Calculated properties

r2SCAN run on CrPd3Au2 (space group #65) finished: density of states at the Fermi level = 0.78 per eV per atom
r2SCAN shifted to the HSE06 gap run on Lu2Mo4O15 (space group #14) finished: direct absorption onset at α = 1 μm⁻¹ = 4.86 eV, calculated offset of the absorption onset above the band gap = 0.08 eV, direct absorption onset at α = 10 μm⁻¹ = 4.97 eV, 589 nm absorption coefficient due to k-conserving transitions = 0.00 per μm, ideal solar cell efficiency for a 0.5 μm thick absorber with direct absorption only = 0.0 %
r2SCAN + spin-orbit coupling run on RbKCu2F8 (space group #82) finished: band gap Eg including spin-orbit coupling (r2SCAN) = 1.78 eV
r2SCAN run on SrRhGa4 (space group #63) finished: zz component of the Sr electric-field-gradient tensor in its principal axis system = 3.58 ×10²¹ V/m², strontium electric field gradient (EFG) asymmetry parameter = 0.29, absolute value of the nuclear quadrupole coupling constant of strontium = 26.4 MHz, frequency of the uppermost Sr NQR line = 4.38 MHz, zz component of the Rh electric-field-gradient tensor in its principal axis system = 2.89 ×10²¹ V/m², rhodium electric field gradient (EFG) asymmetry parameter = 0.34